Simulation summary

Q: What does r2SCAN give for La2Ga3Sn3 (Pmmm, orthorhombic)?
A: The density of states at the Fermi energy including spin-orbit interaction is 0.45 per eV per atom.

Q: What does r2SCAN give for Hf6MoSb2 (P-62m, hexagonal)?
A: The number of 5p electrons per antimony atom in filled states is 3.6 and the normalized first moment of the occupied Sb 5p projected density of states about E_F is -3.93 eV.

Q: What does r2SCAN give for Y2ScAu6 (C2/m)?
A: The ρ × λ (worst axis) is 20.8 ×10⁻¹⁶ Ω m².

Q: What does r²SCAN+U give for CeHf2MoO8 (Cmmm)?
A: The principal component of the electric field gradient at the hafnium site is 21.5 ×10²¹ V/m², the hafnium electric field gradient (EFG) asymmetry parameter is 0.05, the magnitude of the Hf quadrupole coupling constant is 1751 MHz, the maximum hafnium nuclear quadrupole resonance (NQR) frequency is 375 MHz, the principal component of the electric field gradient at the molybdenum site is -17.6 ×10²¹ V/m² and the molybdenum electric field gradient (EFG) asymmetry parameter is 0.14.

Q: What does r2SCAN give for Ti2NiN (Cmcm, orthorhombic)?
A: The ⟨q_Bader⟩(Ti) is 1.48 e, the ⟨q_Bader⟩(Ni) is -1.08 e and the ⟨q_Bader⟩(N) is -1.88 e.

Q: What does r²SCAN+rVV10 give for C10H12Cl2CuN4O2 (P-1, triclinic)?
A: The Bader volume averaged over Cu sites is 10.9 Å^3, the Bader volume averaged over C sites is 8.7 Å^3, the Bader volume averaged over O sites is 13.2 Å^3, the Bader volume averaged over N sites is 13.5 Å^3, the Bader volume averaged over H sites is 5.7 Å^3 and the Bader volume averaged over Cl sites is 29.4 Å^3.

Q: What does r2SCAN give for ordered MgIn0.5Al0.5 (R-3m, rhombohedral)?
A: The real part of the dielectric function at 633 nm is -27 and the absorptive part ε_2 of the complex permittivity for 633 nm light is 35.

Q: What does r2SCAN give for CaLaAg4 (Imm2, orthorhombic)?
A: The bandwidth of hyperbolic dispersion is 0.00 eV and the avg. Im ε_inter for λ from 800 to 2500 nm is 38.

Task: estimate the r²SCAN+rVV10 result for CaBrCl (P2_1/m, monoclinic).
Answer: nearest-neighbour bond length d(Ca–Cl) 2.74 Å and nearest-neighbour bond length d(Ca–Br) 2.89 Å

Task: estimate the r2SCAN result for Li3Nd3W2O12 (Ia-3d, cubic).
Answer: mean atomic volume 12 Å3/atom

Q: What does r2SCAN give for LiBi2TaS6 (R3, rhombohedral)?
A: The nearest-neighbour bond length d(Ta–S) is 2.36 Å, the nearest-neighbour bond length d(Li–S) is 2.51 Å and the nearest-neighbour bond length d(Bi–S) is 2.69 Å.

Q: What does r2SCAN give for Sr4PdSn (C2/c, monoclinic)?
A: The enthalpy of formation is -0.5 eV per atom.